Calculated properties

| crystal | symmetry | system | method | result |
|---|---|---|---|---|
| TiTaZrAl5 | P4/mmm | - | PBEsol+DMFT | largest lasting moment of a d shell in the paramagnet 0.123 μB; largest instantaneous moment of a d shell 1.641 μB; mass enhancement of the quasiparticles 1.065 |
| Ni2AlSi | Fm-3m, #225 | on the lattice of Ru2AlSi | PBEsol+DMFT | largest lasting moment of a d shell in the paramagnet 0.022 μB; largest instantaneous moment of a d shell 0.948 μB; mass enhancement of the quasiparticles 1.150 |
| LaMnSi | P4/nmm, #129 | - | PBEsol+DMFT | largest lasting moment of a d shell in the paramagnet 1.909 μB; largest instantaneous moment of a d shell 2.620 μB |
| Mo3WS12 | P4 | - | PBEsol+DMFT | largest lasting moment of a d shell in the paramagnet 0.054 μB; largest instantaneous moment of a d shell 1.653 μB |
| NiPd | R-3m | on the lattice of NiCu | PBEsol+DMFT | largest lasting moment of a d shell in the paramagnet 0.381 μB; largest instantaneous moment of a d shell 1.034 μB; mass enhancement of the quasiparticles 2.053 |
| Heusler NbCo2Al | Fm-3m, #225 | +0.8% biaxial strain in the (001) plane | PBEsol+DMFT | largest lasting moment of a d shell in the paramagnet 0.589 μB; largest instantaneous moment of a d shell 1.711 μB; mass enhancement of the quasiparticles 2.118 |
| Cu3Au-type MnNi3 | - | +2% uniaxial strain along [110], other dimensions held | PBEsol+DMFT | largest lasting moment of a d shell in the paramagnet 3.486 μB; largest instantaneous moment of a d shell 3.656 μB |
| Sr2Ca2Ru4SiGe3 | I4mm, #107 | +1.6% biaxial strain in the (001) plane | PBEsol+DMFT | largest lasting moment of a d shell in the paramagnet 0.051 μB; largest instantaneous moment of a d shell 1.402 μB; mass enhancement of the quasiparticles 1.072 |
| Mn2W | I4/mmm, #139 | - | PBEsol+DMFT | largest lasting moment of a d shell in the paramagnet 1.814 μB; largest instantaneous moment of a d shell 2.622 μB; mass enhancement of the quasiparticles 3.951 |